formula	system	method	remark	result
freestanding HfO₂ membrane with (110) faces and 6 cation layers, derived from the tetragonal P42/nmc polymorph	indexed with a = 3.6 Å, b = 3.6 Å, c = 5.2 Å, O adatoms in a peroxo configuration, 2 per 26 Å² cell on each face	LDA on r²SCAN+rVV10 geometries	not checked against measurements; the bare film was held to its symmetry	adsorption energy per O atom as peroxide, relative to the bare film and O₂ (negative if favorable) -0.568 eV
a free-standing (100) film of 8 cation layers cut from tetragonal (P42/nmc) ZrO2	indexed on a 3.6 × 3.6 × 5.2 Å cell, with 1 × (O replaced by NH) on each face per 37 Å² cell	LDA on r²SCAN+rVV10 geometries	not checked against measurements; it may have no barrier to the lower form; rough, as the bare film leaves this phase; only metastable	reaction energy ΔE per replacement of O with NH on the pristine film, consuming NH₃ and releasing H₂O (negative if favourable) 1.520 eV
vacuum-separated Hf₀.₅Zr₀.₅O₂ (001) slab containing 6 cation planes and constructed from the non-centrosymmetric orthorhombic structure (space group Pca2_1)	polar axis c, Hf and Zr in alternate planes, at -1.5% biaxial strain, with 1 × (OH⁻ added on the positive face and H⁺ added on the negative face) per 26 Å² cell	HSE06 on r²SCAN+rVV10 geometries	not checked against measurements; rough, as the bare film leaves this phase	reaction energy ΔE per +/− charge pair deposited on the surfaces of the adsorbate-free slab, with H₂O as reactant (negative if downhill) -0.110 eV